* hexagonal Sb2Te (space group P-3m1), P substituting for Sb (site 2 of 3), 1 in 24: r2SCAN density of states within about 0.4 eV of the Fermi level 0.156 states/eV per atom
* MgPt9Al2 (space group P4/mmm): HSE06 density of states within about 0.4 eV of the Fermi level 0.521 states/eV per atom
* MnCr2GeSe6 (space group R3), neutral Cr vacancy (site 2 of 2), 30-atom cell: r2SCAN density of states within about 0.4 eV of the Fermi level 0.373 states/eV per atom, spin polarisation near the Fermi level 45.87 %, net spin moment of the cell 25.72 μB, largest spin moment on one atom 4.039 μB
* WVS2Te2 (space group P-6m2), In substituting for V, 1 in 4: r2SCAN+D3(BJ) density of states within about 0.4 eV of the Fermi level 0.513 states/eV per atom, spin polarisation near the Fermi level 21.19 %, net spin moment of the cell 3.233 μB, largest spin moment on one atom 1.261 μB